Calculated properties

| Formula | System | Method | Remark | Result |
|---|---|---|---|---|
| amorphous indium gallium oxide with an atomic In:Ga ratio of 1:2 | O atom (bonded to 2 In and 1 Ga; to 1 In and 2 Ga without the defect; 1.75 Å from the defect) at an O vacancy (charge +2; the missing O was bonded to 1 In and 2 Ga; nearest metals In at 2.1 Å, Ga at 2.2 Å, Ga at 2.4 Å, Ga at 3.0 Å and Ga at 3.7 Å) | HSE06 on r2SCAN geometries | such values missed their lab check; a learned potential made the glass; includes a lasting rearrangement of the glass | C_Q(¹⁷O) 5.40 MHz |
| amorphous indium zinc oxide with an atomic In:Zn ratio of 5:1 | O atom (bonded to 3 In and 1 Zn; 2.87 Å from the defect) at interstitial H (charge -1; as a hydroxyl; nearest metals Zn at 2.4 Å, In at 2.6 Å, In at 2.6 Å, In at 2.7 Å and In at 2.9 Å) | HSE06 on r2SCAN geometries | such values missed their lab check; a learned potential made the glass; metals trap two of the electrons, and in HSE06 such forms are almost never as stable as charge +1; includes a lasting rearrangement of the glass | C_Q(¹⁷O) -1.44 MHz |
| a-InGaZnO (In:Ga:Zn = 3:2:1) | O atom (bonded to 3 In and 1 Ga at 1.91 to 2.29 Å), undefected host, quenched structure no. 7 | LAK on r2SCAN geometries | such values missed their lab check; a learned potential made the glass | C_Q(¹⁷O) 2.89 MHz |
| amorphous indium gallium oxide with an atomic In:Ga ratio of 1:5 | O atom (bonded to 3 Ga; 3.80 Å from the defect) at an O vacancy (charge 0; the missing O was bonded to 4 Ga; nearest metals Ga at 1.5 Å, Ga at 2.0 Å, Ga at 2.3 Å, Ga at 2.4 Å and Ga at 3.3 Å) | LAK on r2SCAN geometries | such values missed their lab check; a learned potential made the glass | C_Q(¹⁷O) 2.78 MHz |
| a-InGaZnO (In:Ga:Zn = 1:4:1) | O atom (bonded to 3 Ga and 1 Zn; to 2 Ga and 1 Zn without the defect; 3.34 Å from the defect) at interstitial H (charge -1; as a hydroxyl; nearest metals Ga at 2.5 Å, Zn at 2.5 Å, Ga at 2.5 Å, Ga at 2.5 Å and Ga at 2.7 Å) | HSE06 on r2SCAN geometries | such values missed their lab check; a learned potential made the glass; metals trap two of the electrons, and in HSE06 such forms are almost never as stable as charge +1; includes a lasting rearrangement of the glass | C_Q(¹⁷O) -2.07 MHz |
| a-InGaZnO (In:Ga:Zn = 3:1:1) | O atom (bonded to 2 In and 1 Ga; 2.44 Å from the defect) at interstitial H (charge +1; as a hydroxyl; nearest metals Zn at 2.4 Å, In at 2.6 Å, In at 2.7 Å, In at 2.8 Å and In at 3.4 Å) | HSE06 on r2SCAN geometries | such values missed their lab check; a learned potential made the glass | C_Q(¹⁷O) 5.65 MHz |
| amorphous In-Zn oxide (In:Zn = 1:2) | O atom (bonded to 2 In and 2 Zn at 1.96 to 2.23 Å), defect-free, quenched sample 4 | r2SCAN with semicore states | such values missed their lab check; a learned potential made the glass | C_Q(¹⁷O) -2.37 MHz |
| a-InGaZnO (In:Ga:Zn = 2:3:1) | O atom (bonded to 1 In, 1 Ga and 2 Zn; 2.87 Å from the defect) at an O vacancy holding two H (charge +2; as one H on metal and a hydroxyl; the missing O was bonded to 1 In and 2 Ga; nearest metals Ga at 1.9 Å, In at 2.1 Å, Ga at 2.5 Å, In at 3.1 Å and Ga at 3.5 Å) | LAK on r2SCAN geometries | such values missed their lab check; a learned potential made the glass | C_Q(¹⁷O) -1.59 MHz |
| amorphous In-Zn oxide (In:Zn = 2:1) | O atom (bonded to 3 In at 2.08 to 2.14 Å), defect-free, quenched sample 4 | r2SCAN with semicore states | such values missed their lab check; a learned potential made the glass | C_Q(¹⁷O) 5.44 MHz |
| amorphous In-Ga oxide (In:Ga = 1:1) | O atom (bonded to 1 In and 2 Ga; 3.10 Å from the defect) at an O vacancy holding one H (charge +1; as H on metal; the missing O was bonded to 2 In and 1 Ga; nearest metals Ga at 1.7 Å, In at 2.2 Å, In at 2.3 Å, In at 3.6 Å and In at 3.7 Å) | r2SCAN | such values missed their lab check; a learned potential made the glass | C_Q(¹⁷O) 3.78 MHz; electric field gradient asymmetry parameter 0.31 |
| amorphous indium gallium oxide with an atomic In:Ga ratio of 2:1 | O atom (bonded to 2 In and 1 Ga; 2.85 Å from the defect) at interstitial H (charge -1; as H on metal; nearest metals In at 1.8 Å, In at 2.0 Å, Ga at 2.4 Å, Ga at 3.3 Å and Ga at 3.6 Å) | HSE06 on r2SCAN geometries | such values missed their lab check; a learned potential made the glass; usually not the lowest form at this charge | C_Q(¹⁷O) 5.61 MHz |
| amorphous gallium zinc oxide with an atomic Ga:Zn ratio of 5:1 | O atom (bonded to 2 Ga and 1 Zn at 1.84 to 2.16 Å), undefected host, quenched structure no. 7 | LAK on r2SCAN geometries | such values missed their lab check; a learned potential made the glass | C_Q(¹⁷O) 5.47 MHz |
| InGaZnO4 in the amorphous phase | O atom (bonded to 1 In, 1 Ga and 1 Zn; 3.06 Å from the defect) at an O vacancy with one H 3.5 Å away (charge -1; as H on metal; the missing O was bonded to 3 In and 1 Ga; the metals nearest to the vacant site are In at 1.6 Å, In at 1.8 Å, In at 2.2 Å, Zn at 3.5 Å and Ga at 3.6 Å) | LAK on r2SCAN geometries | such values missed their lab check; a learned potential made the glass; metals trap two of the electrons, and in HSE06 such forms are almost never as stable as charge +1; the sign means little, as η is near 1 | C_Q(¹⁷O) -4.42 MHz |
| amorphous gallium zinc oxide with an atomic Ga:Zn ratio of 1:1 | O atom (bonded to 2 Ga and 1 Zn; 2.86 Å from the defect) at interstitial H (charge +1; as a hydroxyl; nearest metals Ga at 2.4 Å, Zn at 2.4 Å, Ga at 3.0 Å, Zn at 3.1 Å and Zn at 3.5 Å) | r2SCAN | such values missed their lab check; a learned potential made the glass | C_Q(¹⁷O) -4.03 MHz; electric field gradient asymmetry parameter 0.88 |
| a-InGaZnO (In:Ga:Zn = 2:1:3) | O atom (bonded to 1 In and 4 Zn; 3.13 Å from the defect) at an O vacancy (charge +2; the missing O was bonded to 2 In and 1 Zn; nearest metals Zn at 2.4 Å, Zn at 2.6 Å, In at 2.7 Å, In at 3.0 Å and In at 3.1 Å) | LAK on r2SCAN geometries | such values missed their lab check; a learned potential made the glass | C_Q(¹⁷O) -1.82 MHz |